First-principles data

Calculations on tetragonal CaZnGa₃ (space group I4̄m2) with vdW-DF3-opt1 yield a density of states within about 0.2 eV of the Fermi energy of 0.215 states/eV per atom. Calculations on Pt2CdZn (space group Pmmm) (on the lattice of Pt2AgZn) with r2SCAN yield a density of states within about 0.2 eV of the Fermi energy of 0.235 states/eV per atom, a mean Fermi velocity ⟨v_F⟩ of 10.38 10⁵ m/s, a direction-averaged Drude plasma frequency of 7.281 eV and a (ρλ)_avg over directions of 11.05 10⁻¹⁶ Ω m². With MS2, we obtain for MoCoAl2 (space group P4/mmm) (remark: not the ground state; doubtful) a density of states within about 0.2 eV of the Fermi energy of 0.784 states/eV per atom and a mean Fermi velocity ⟨v_F⟩ of 2.979 10⁵ m/s. With PBEsol, we obtain for tetragonal Ru₂CuNi (space group P4mm) (on the lattice of Ru2PtNi) a density of states within about 0.2 eV of the Fermi energy of 1.147 states/eV per atom, a mean Fermi velocity ⟨v_F⟩ of 3.307 10⁵ m/s, a direction-averaged Drude plasma frequency of 5.732 eV, an intraband plasma energy for polarisation parallel to the basal plane of 6.237 eV, a c-axis unscreened plasma energy of 4.556 eV and a (ρλ)_avg over directions of 6.407 10⁻¹⁶ Ω m². With HSEsol, we obtain for HfNb2WN4 (space group Pmm2) a density of states within about 0.2 eV of the Fermi energy of 0.091 states/eV per atom. With r2SCAN, we obtain for cubic FeGaSi (space group F4̄3m) (on the lattice of FeGaGe) (remark: doubtful: the cells may be in different spin or electronic states, so their differences needn't come from the stated change) a density of states within about 0.2 eV of the Fermi energy of 0.400 states/eV per atom and a mean Fermi velocity ⟨v_F⟩ of 7.297 10⁵ m/s. With r2SCAN, we obtain for Cu4SnSb (space group P4/mmm) (on the lattice of Ag4SnSb) a density of states within about 0.2 eV of the Fermi energy of 0.400 states/eV per atom. Calculations on NiCu2Al (space group P4/mmm) with r2SCAN yield a density of states within about 0.2 eV of the Fermi energy of 0.434 states/eV per atom, a mean Fermi velocity ⟨v_F⟩ of 5.742 10⁵ m/s, a direction-averaged Drude plasma frequency of 6.586 eV, an intraband plasma energy for polarisation parallel to the basal plane of 7.044 eV, a c-axis unscreened plasma energy of 5.559 eV and a (ρλ)_avg over directions of 7.716 10⁻¹⁶ Ω m². Calculations on trigonal EuMn₂P₂ (space group P3̄m1) with HSE06 yield a density of states within about 0.2 eV of the Fermi energy of 0.072 states/eV per atom, a spin polarization P close to the Fermi level of -23.16 % and a largest local spin magnetic moment μ_spin of 7.037 Bohr magnetons. With WC, we obtain for tetragonal VRh₂Ni (space group P4/mmm) (on the lattice of TiRh2Ni) a density of states within about 0.2 eV of the Fermi energy of 1.029 states/eV per atom, a mean Fermi velocity ⟨v_F⟩ of 2.539 10⁵ m/s and a largest local spin magnetic moment μ_spin of 0.000 Bohr magnetons. Calculations on Nb4Mo3Ru (space group Pmmm) with optB86b-vdW yield a density of states within about 0.2 eV of the Fermi energy of 0.599 states/eV per atom. Calculations on tetragonal CaTaIr (space group P4/nmm) with PBEsol yield a density of states within about 0.2 eV of the Fermi energy of 0.672 states/eV per atom, a Hill shear modulus of 37.86 GPa, an E_Hill of 99.48 GPa, an elastic constant C11 of 182.5 GPa, an elastic constant C12 of 78.91 GPa and an elastic constant C13 of 58.46 GPa. With r²SCAN+D3(BJ), we obtain for orthorhombic Ti₅Sn (space group Cmmm) a density of states within about 0.2 eV of the Fermi energy of 1.033 states/eV per atom. Calculations on orthorhombic Ni₂PdSn (space group Cmcm) (on the lattice of Ni2AuSn) with r2SCAN yield a density of states within about 0.2 eV of the Fermi energy of 0.639 states/eV per atom. With PBEsol, we obtain for hexagonal Hf₄AuSiC₂ (space group P6̄m2) a density of states within about 0.2 eV of the Fermi energy of 0.472 states/eV per atom, a Hill shear modulus of 82.87 GPa, an E_Hill of 214.4 GPa, an elastic constant C11 of 291.4 GPa, an elastic constant C12 of 102.3 GPa and an elastic constant C13 of 116.6 GPa. With HSE06, we obtain for delafossite PdCoO₂ (space group R3̄m) (+1% uniaxial strain along [0001]) a density of states within about 0.2 eV of the Fermi energy of 0.079 states/eV per atom, an E(ε) − E(0) of 1.806 meV atom⁻¹ and a uniaxial normal stress (compression negative) of 5.684 GPa. With WC, we obtain for orthorhombic TiNbRu₃Ga (space group Amm2) (+3% uniaxial strain along [001]) a density of states within about 0.2 eV of the Fermi energy of 0.204 states/eV per atom. Calculations on trigonal TaWSe₃Te (space group P3m1) (+3% biaxial strain in the (0001) plane) with TASK yield a density of states within about 0.2 eV of the Fermi energy of 0.420 states/eV per atom. Calculations on ZrNiSn (space group P63mc) (on the lattice of ZrPdSn) with AM05 yield a density of states within about 0.2 eV of the Fermi energy of 0.262 states/eV per atom. With HSE06, we obtain for rhombohedral CoPt₃Al₄ (space group R3) (at 1.5 GPa) a density of states within about 0.2 eV of the Fermi energy of 0.432 states/eV per atom. With LDA, we obtain for tetragonal CoCuSn₄ (space group P4/mmm) a density of states within about 0.2 eV of the Fermi energy of 0.428 states/eV per atom. Calculations on Nb2Mo4IrGa (space group Pm) with LDA yield a density of states within about 0.2 eV of the Fermi energy of 1.114 states/eV per atom. With r2SCAN, we obtain for tetragonal Co₂FeSn (space group P4/mmm) a density of states within about 0.2 eV of the Fermi energy of 0.226 states/eV per atom, a mean Fermi velocity ⟨v_F⟩ of 6.884 10⁵ m/s, a spin polarization P close to the Fermi level of 27.19 % and a largest local spin magnetic moment μ_spin of 3.209 Bohr magnetons. Calculations on tetragonal RuZnGa₂ (space group P4/mmm) with HSEsol+SOC yield a density of states within about 0.2 eV of the Fermi energy of 0.398 states/eV per atom and a mean Fermi velocity ⟨v_F⟩ of 6.345 10⁵ m/s. With MGGAC, we obtain for orthorhombic CuAl (space group Amm2) a density of states within about 0.2 eV of the Fermi energy of 0.254 states/eV per atom. With r2SCAN, we obtain for tetragonal Rh₂NiZn₄ (space group I4/mmm) a density of states within about 0.2 eV of the Fermi energy of 0.179 states/eV per atom. With MS2, we obtain for alpha-ThSi2-type lanthanum digermanide (+1.5% uniaxial strain along [001], other dimensions held) (remark: doubtful) a density of states within about 0.2 eV of the Fermi energy of 0.356 states/eV per atom. Calculations on tetragonal Au₂AgAl (space group P4/mmm) with PBEsol yield a density of states within about 0.2 eV of the Fermi energy of 0.268 states/eV per atom, a mean Fermi velocity ⟨v_F⟩ of 10.81 10⁵ m/s, a Hill shear modulus of 29.55 GPa, an E_Hill of 82.85 GPa, an elastic constant C11 of 156.7 GPa and an elastic constant C12 of 135.4 GPa. With WC, we obtain for cubic Sc₂RuAl (space group Fm3̄m) (on the lattice of Sc2RuCo) a density of states within about 0.2 eV of the Fermi energy of 0.507 states/eV per atom and a mean Fermi velocity ⟨v_F⟩ of 4.814 10⁵ m/s. With optB88-vdW, we obtain for MgLa3Y2 (space group P4/mmm) (+1.5% uniaxial strain along [110]) a density of states within about 0.2 eV of the Fermi energy of 1.456 states/eV per atom, an E(ε) − E(0) of 0.668 meV atom⁻¹ and a uniaxial normal stress (compression negative) of 0.413 GPa. Calculations on tetragonal Ta₂Hf₅ (space group I4/mmm) with PBEsol yield a density of states within about 0.2 eV of the Fermi energy of 1.443 states/eV per atom. With HSE06, we obtain for tetragonal La₂GaSi₂ (space group P4/mbm) (remark: doubtful: the k-mesh, or the interpolation on it, may be too coarse) a density of states within about 0.2 eV of the Fermi energy of 0.413 states/eV per atom.